Computed values

At the r2SCAN level, Ru2FeTa3 (Cmmm, no. 65) shows a resistivity × MFP, worst axis of 24.9 ×10⁻¹⁶ Ω m².
At the r2SCAN level, ScZrPdIn (P4mm) shows a minimum scandium–palladium bond distance d_min of 2.77 angstrom, a minimum zirconium–palladium bond distance d_min of 2.96 angstrom and a minimum zirconium–indium bond distance d_min of 3.11 angstrom.
At the r2SCAN level, Y3MgIr2PtZn2 (Amm2) shows a Zn 3d PDOS per atom integrated over occupied states of 10 and an occupied Zn 3d band centre relative to EF of -7.28 eV.
According to r2SCAN, MgLiP (Pnma, no. 62) has a calculated minimum direct band gap of 1.91 eV.